Calculated properties

Task: estimate the HSE06 ΔSCF on r2SCAN+rVV10 geometries result for an N atom (in C12H29N3Ta; bonded to 2 C and Ta) of the adsorbed product of the step O-H* + Ta(NtBu)(NEt2)3 → O-Ta(NtBu)(NEt2)2* + HNEt2 on hydroxylated monoclinic HfO<sub>2</sub>(001) surface (7.6 bridging OH/nm²) (coverage 0.95 per nm²) (remark: its lab check passed, but had no case like this; the product may have lower forms).
Answer: N 1s binding energy (referenced to the vacuum level of the adsorbate-free surface, calibrated to one measured line) 402.58 eV

Q: What does PBEsol ΔSCF on r2SCAN+rVV10 geometries give for an N atom (in a molecule with no bond to the surface; bonded to 2 H and N; accepting an H bond from O, donating an H bond to O) of intact adsorbed Me2NNH2 on OH-terminated α-cristobalite SiO<sub>2</sub>(101) bearing 4.9 single Si–OH groups per square nanometer (coverage 0.61 per nm²) (remark: its lab check passed, but had no case like this)?
A: The N 1s binding energy (referenced to the vacuum level of the adsorbate-free surface, calibrated to one measured line) is 406.38 eV.

Task: estimate the PBEsol ΔSCF on r2SCAN+rVV10 geometries result for a surface N atom (bonded to 2 Si, and to Si of the adsorbate; 0.2 Å below the adsorbate-free surface's top heavy atom) beside the adsorbed product of the step SiCl3* → SiCl2* + Cl* (earlier: Si2Cl6 dissociates at its bond to SiCl3; SiCl3 = trichlorosilyl) on bare β-Si3N4(0001) (coverage 0.67 per nm²) (remark: its lab check passed, but had no case like this; the surface is metastable, as it has a lower form; the product may have lower forms).
Answer: N 1s binding energy (referenced to the vacuum level of the adsorbate-free surface, calibrated to one measured line) 403.65 eV and ΔBE(N 1s) vs. the substrate peak 0.84 eV